amorphous InGaZnO<sub>4</sub> quenched at 3 K/ps, O atom (bonded to 2 In and 1 Ga; 3.78 Å from the defect) at an O vacancy (charge 0; the missing O was bonded to 1 Ga and 3 Zn; nearest metals Ga at 1.6 Å, Zn at 1.8 Å, Zn at 1.8 Å, Zn at 3.1 Å and Ga at 3.4 Å) / r2SCAN (remark: such values missed their lab check; a learned potential made the glass) / ¹⁷O QCC (C_Q): 5.55 MHz / η<sub>Q</sub>: 0.31